Task: estimate the non-spin-polarized r2SCAN+rVV10//rev-vdW-DF2 result for the reaction AlH2* → AlH* + H* on η2-CuAl(001) (remark: the same calculation in rev-vdW-DF2 missed its lab check; these minima needn't be the lowest).
Answer: ΔE‡_fwd relative to the local minimum adjoining the TS on the reactant side 0.357 eV and intrinsic reverse barrier from the local minimum adjoining the transition state on the product side 0.093 eV